Calculated properties

At the r²SCAN molecular dynamics level, the recoil ejection of WF from the surface of clean W(110) + 7.1 F/nm² (outward-normal kick to the whole WF group incl. shared ligands, 10 W-W, 1 W-F and 1 F-W bonds to the surface, W 1.55 Å below the highest atom, 0.85 nm² cell, 0 K, single trajectory at 11.99 eV recoil) shows a net rise of the WF over the first 180.44 fs of 3.51 Å and a net rise of the WF over the first 249.09 fs of 4.00 Å.